First-principles data

| compound | symmetry | theory | result | measured |
|---|---|---|---|---|
| beta-GaLiO$_2$ | - | r2SCANh | theoretical VBM–CBM gap 4.90 eV | band gap = 5.6 eV (orthorhombic) |
| Be$_3$Ni$_5$ | P4/mmm, #123 | PBEsol | ρ 7.36 g/cc; density of states at the Fermi level 0.57 per eV per atom | - |